Computed values

[r2SCAN+D3(BJ)] TiZnAs2S8 (C2), two-dimensional (2D) nanosheet, layer count 1: cleavage energy = 0.28 J m⁻²
[rev-vdW-DF2] GeBiSbTe4 (R3m), two-dimensional (2D) nanosheet, layer count 1 (remark: doubtful): cleavage energy = 0.40 J m⁻²